Compound; Space group; System; Theory; Remark; Result
Br in place of one Nb atom 4.1 Å below the Si-terminated NbSi2(10-12) surface; -; Br relaxes off the site; rev-vdW-DF2; "this method missed its lab check on pure metals; a host atom moved far off its site"; substitutional formation energy E_f (μ_Br from gaseous HBr minus 1/2 H2, μ_Nb from bulk solid Nb) 5.49 eV
P-on-Ni substitutional defect at a CsCl-type NiAl Σ5 (210)[001] symmetric tilt CSL boundary; -; boundary loaded with 5.45 solute atoms per nm²; LAK + Landauer transport; "the same calculation in r2SCAN missed its lab check on pure metals' clean boundaries; the solute changed the boundary's structure; may not be converged"; "ΔγGB (specific resistance change from the clean GB) 0.919 fΩ m²; area-normalized resistance 1.77 fΩ m²; average reflection probability R 64.2 %; ballistic Landauer conductance per unit area 0.3628 ×10¹⁵ S/m²"
O_i defect in amorphous In-Zn oxide, cation ratio In:Zn = 1:1; -; site forming a peroxide O–O dimer in charge state 0, first O bound to In (2.16, 2.16 Å), second to Zn (2.01 Å) and In (2.23 Å), Fermi energy at the conduction band edge, with respect to ½O2; HISS; "a learned potential made the glass; not checked against measurements, and a related check on crystals missed; a single hole may be bound too weakly; one site in one model"; formation energy at charge -1 0.58 eV
amorphous In-Ga-Zn oxide (In:Ga:Zn = 1:3:2); -; O atom (bonded to 2 Ga and 1 Zn at 1.82 to 1.95 Å), defect-free, quenched sample 5; r²SCAN; "such values missed their lab check; a learned potential made the glass"; "electric quadrupole coupling constant C_Q of the O-17 nucleus 4.71 MHz; EFG asymmetry parameter η 0.16"
fluorite-type AuGa2; -; at the r2SCAN equilibrium geometry; HSE06 + Boltzmann transport with a constant mean free path; the same calculation in r2SCAN missed its lab check; "effective carrier density derived from the magnitude of the averaged Hall coefficient at 295 K 35.0 ×10²² cm⁻³; Hall mobility at 295 K normalized to a 1 nm mean free path 0.170 cm2/V·s"
α-cristobalite SiO2(101) with 4.9 Q³ silanols/nm²; -; Cl atom (bonded to 2 Al) of intact adsorbed Al2Cl6, adsorbate coverage of 0.61 per nm²; HSE06 ΔSCF on r2SCAN+rVV10 geometries; "not checked against measurements; partly dissociated, with a bond stretched by over 18%; at best metastable, as a reacted form is lower"; EB(Cl 2p3/2) − EB(Cl 2p3/2 of Cl bonded to 2 Al in gas-phase Al2Cl6) -1.35 eV
the reaction SiN(CH3)2* → N(CH3)2* + Si* on W(110); -; -; rev-vdW-DF2; this method missed its lab check; forward barrier Ea,fwd, referenced to the adsorbed reactant 0.45 eV
Pt(111) (clean surface); -; ordered monolayer of the thiol C12H10S (R-SH → RS* + ½ H2, R = biphenyl-4-yl), Γ = 5 molecules nm⁻², 2/cell; BEEF-vdW on rev-vdW-DF2 geometries; not checked against measurements; "per-molecule reaction energy ΔEr (from the uncoated surface and gaseous reactant, ΔEr < 0 favorable) -0.84 eV; bare-surface work function Φ0 5.92 eV"
aqueous cleavage of the Si-O bond of Si-OH at a corner of the cage Si4O6, whose other corners bear H (a cluster model of SiO2) by H3PO4; -; 3 extra explicit H2O, [etchant] = 1 M, associative pathway; ωB97M-V/SMD//B3LYP-D4; this method missed its lab check; "gas-phase electronic component of the free-energy barrier at 25 °C -118.8 kJ/mol; continuum solvation contribution to ΔG‡ at 25 °C 99.8 kJ/mol; contribution of the zero-point energy change to the free energy of activation at 25 °C 11.0 kJ/mol; ΔH_therm contribution to ΔG‡(25 °C) -2.6 kJ/mol; entropic component of the activation free energy (−TΔS, 25 °C) 63.2 kJ/mol"
free-standing slab model of the (100) surface of polar orthorhombic Pmn2_1 HfO2 containing 12 cation layers; -; orientation given in the axes of a 3.4 × 5.1 × 3.8 Å cell, both faces clean; one-shot HSE06 on r2SCAN+rVV10 orbitals and geometries; "not checked against measurements; the k-mesh can miss a band edge"; "energy from the valence band maximum to the vacuum level (average of both surfaces) 6.38 eV; χ (mean of both faces) 1.65 eV; computed Eg (counting any surface states) 4.73 eV"
AlN; #186; B4 phase, under constant hydrostatic compression at 8 GPa; r²SCAN; -; "a 3.071 angstrom; cell parameter along the c axis 4.909 angstrom"
gaseous Si(nPr)(OMe)2; -; name: dimethoxo(propyl)silicon; ωB97M-V//ωB97X-D3(BJ); -; "Si 3p AO contribution to the excess-electron MO (optimized anion) 49 %; Si 3s AO contribution to the excess-electron MO (optimized anion) 23 %; C 2p AO contribution to the excess-electron MO (optimized anion) 11 %; O 2p AO contribution to the excess-electron MO (optimized anion) 8 %; root-mean-square radius of the excess electron's orbital at the optimized anion geometry 1.9 angstrom"
interstitial H at the coincidence interface of tetragonal MoSi2(110) with bcc Ta(110); -; A = 1.06 nm² per solute, coincidence lattice of 3:7 surface meshes, azimuthal rotation 24.7°, Ta strained by 1.4% and -3.1%; RPBE; "the same calculation in r2SCAN missed its lab check; an idealized interface, with no sites tried inside the Ta; the conductor would break within itself first"; Rice-Wang change in cleavage work per impurity atom (negative when embrittling), impurity left on the MoSi2 side of the cleaved interface 0.03 eV
amorphous In-Ga-Zn oxide (In:Ga:Zn = 2:1:1); -; "O atom (bonded to 2 In and 1 Ga; 2.99 Å from the defect) at an O vacancy (charge +2; the missing O was bonded to 3 In and 1 Zn; nearest metals In at 2.1 Å, In at 2.4 Å, Zn at 2.5 Å, In at 2.8 Å and Zn at 3.1 Å)"; r²SCAN; "such values missed their lab check; a learned potential made the glass; includes a lasting rearrangement of the glass"; "electric quadrupole coupling constant C_Q of the O-17 nucleus 4.85 MHz; EFG asymmetry parameter η 0.28"
NiHg4; #229; at the r2SCAN equilibrium geometry; r2SCAN + Boltzmann transport with a constant mean free path; not checked against measurements; "transverse ordinary magnetoresistance Δρ/ρ0 (three-axis mean, B × mean free path = 100 T·nm) 2.1 %; transverse ordinary magnetoresistance Δρ/ρ0 (three-axis mean, B × mean free path = 1000 T·nm) 89 %; orbital Δρ/ρ (B ∥ I, three-axis average, Bℓ = 100 T nm) 1.2 %; orbital Δρ/ρ (B ∥ I, three-axis average, Bℓ = 1000 T nm) 20 %"
adsorbed magnesium cluster of 6 atoms on single-layer WSe2; -; lowest-energy 2D structure, lying flat; r2SCAN+rVV10; -; "shortest Mg-Mg distance in the cluster 3.12 angstrom; shortest distance to a surface Se atom 2.96 angstrom; sum of the Hirshfeld spin moments of the cluster atoms 0.0 μB; E_adh (vs. isolated cluster at its as-adsorbed geometry, positive if bound) 2.54 eV"
gaseous Ti(SH)2; -; name: bis(sulfanyl)titanium; PBE0-D3(BJ)//ωB97X-D3(BJ); not checked against measurements; "VIE 7.68 eV; IE_ad 7.47 eV; vertical electron affinity 1.03 eV"
a 2-atom Sb cluster on bare α-Al2O3(0001); -; lowest form found, unreacted with the surface; HSE06+D3(BJ)//r2SCAN+rVV10; "the same calculation in r2SCAN+rVV10 missed its lab check; the flat form isn't level"; "per-atom dissociation energy of the supported cluster into isolated adatoms 1.07 eV; detachment energy of one atom to an isolated adatom 2.13 eV; Eb = (E_slab + n E_atom − E_cluster/slab)/n 2.25 eV"
Al; #225; freestanding 1.38 nm (111) film, 6 ML thick; r²SCAN; -; "geometry-optimised interlayer separation (layers 1 and 2 from the top) 2.323 angstrom; geometry-optimised interlayer separation (layers 2 and 3 from the top) 2.299 angstrom; geometry-optimised interlayer separation (layers 3 and 4 from the top) 2.321 angstrom"
SiO2 on Si0.75Ge0.25(001) pseudomorphic to Si; -; "Si atom (bonded to 1 O at 1.67 Å and 2 Si at 2.39 to 2.40 Å; 1.4 Å from the defect's centre; 0.6 Å into the Si0.75Ge0.25 from the interface) at an O vacancy (charge 0; 0.2 Å into the Si0.75Ge0.25 from the interface) in a stack"; r2SCAN ΔSCF on HSE06 geometries; "atoms' shifts narrowly missed their lab check; one small model of the interface; the alloy is an ordered stand-in; the frozen core made Si's shifts 12% too large in test molecules"; Si 2p BE shift vs. the same atom without the defect -0.73 eV
Al(CH3CH(CH2)CH3)2Cp adsorbed on Al-terminated Al3Ta(110); -; -; detailed balance with unit sticking on rev-vdW-DF2; "this method missed its lab check on binding energies; some starts fell apart, so it may be short-lived"; "log10(k_des/s⁻¹) at 200 °C 8.4; log10(k_des/s⁻¹) at 300 °C 10.3; log10(k_des/s⁻¹) at 400 °C 11.6"
acid hydrolysis of the Si–Cl bond in SiCl2(OH)-Cl by aqueous H3O⁺; -; 3 extra explicit H2O, [etchant] = 1 M, associative pathway; r2SCAN-D4/SMD//B3LYP-D4; "this method missed its lab check; the change with temperature is unreliable; probably too high, as the hydronium must stay beside the bond"; "per-bond log10 TST rate (rate in s⁻¹) for 1 M etchant at T = 80 °C 0.8; per-bond log10 TST rate (rate in s⁻¹) for 1 M etchant at T = 160 °C 1.1"
acac(ads) + CH3CH2OH(ads) → Hacac(ads) + CH3CH2O(ads) on Rh(111); -; Hacac: acetylacetone (enol), acac: acetylacetonate; r2SCAN+rVV10//rev-vdW-DF2; "the same calculation in rev-vdW-DF2 missed its lab check; a lower minimum lies just before the saddle; the slab's lower magnetic state isn't used"; activation barrier with respect to the separately adsorbed reactants 0.14 eV
amorphous phase of In-Ga-Zn-O with 1:2:1 cation stoichiometry; -; "In atom (bonded to 5 O; 3.95 Å from the defect) at an O vacancy holding one H (charge +1; as H on metal; the missing O was bonded to 1 In, 2 Ga and 1 Zn; nearest metals Ga at 1.8 Å, In at 2.0 Å, Ga at 2.5 Å, Zn at 2.6 Å and Ga at 3.7 Å)"; r²SCAN; "such values missed their lab check, which had only other elements; a learned potential made the glass"; "¹¹⁵In quadrupolar coupling constant C_Q 290 MHz; EFG asymmetry parameter η 0.32"
gas-phase dissociative ionization e⁻ + TaF4(SMe) → TaF4 + SMe⁺ + 2 e⁻; -; -; PBE0-D3(BJ)//ωB97X-D3(BJ); not checked against measurements; thermochemical threshold at 0 K 12.34 eV
Cl_i defect in amorphous Ga-Zn oxide, cation ratio Ga:Zn = 1:1; -; charge -1, as a chloride ion, with Cl bonded to Zn at 2.39 Å, Zn at 2.46 Å, Zn at 2.75 Å; r²SCAN; a learned potential made the glass; "highest harmonic frequency from a partial Hessian of the defect atoms only 240 1/cm; Bader charge on that Cl atom -0.68 e"
amorphous InGaZnO4 of low density (4.75 g/cm³); -; "O atom (bonded to 3 In and 1 Zn; to 2 In and 1 Zn without the defect; 3.85 Å from the defect) at interstitial H (charge -1; as a hydroxyl; nearest metals Zn at 2.4 Å, In at 2.6 Å, In at 2.6 Å, In at 2.9 Å and Zn at 3.2 Å)"; HSE06 on r2SCAN geometries; "such values missed their lab check; a learned potential made the glass; it may ionize in a larger cell; metals trap two of the electrons, and in HSE06 such forms are almost never as stable as charge +1"; electric quadrupole coupling constant C_Q of the O-17 nucleus -2.76 MHz
gaseous PbMe4; -; name: tetramethyllead; binary-encounter-Bethe (BEB) theory on Hartree-Fock orbitals with an ωB97M-V threshold; "not checked against measurements; too low, as an outer core shell is left out"; "maximum of the total ionization cross section σ_ion(E) for electron collisions 17.1 Å²; energy of the electron-impact ionisation cross-section maximum 66 eV"
gas-phase dissociative electron attachment e⁻ + Ta(NtBu)(OH)2 → Ta(NtBu)(OH)⁻ + OH; -; -; ωB97M-V//ωB97X-D3(BJ); not checked against measurements; thermochemical threshold at 0 K 4.51 eV
gas-phase dissociative ionization e⁻ + 2-C4F8 → CF3CFCFCF2⁺ + F + 2 e⁻; -; parent molecule: (E)-octafluoro-2-butene; r2SCAN-D4//ωB97X-D3(BJ); -; thermochemical threshold at 0 K 13.01 eV
bare tetragonal W2N(001), of the β-Mo2N type; -; reaction H2 → H* + H* (with one H going to the surface's N), 1.46 nm² cell; r2SCAN+rVV10; "this method missed its lab check on barriers; the adsorbed molecule has a nearly broken bond; the slab has a lower form"; activation barrier from the adsorbed state 1.29 eV
amorphous Hf2Si2O5N2; -; reaction Si-O + H2O → Si-OH + H-O of one molecule with one Si-O bond, at one 1.59 Å bond picked as typical, with the attacked Si bonded to 4 O, and the leaving O to 1 Si and 1 Hf at an angle of 129° to the bond; r2SCAN+rVV10; "a learned potential made the glass; the attacked bond doesn't fully break"; ZPE correction to the TS energy (relative to the gas-phase molecule and the empty glass) 0.02 eV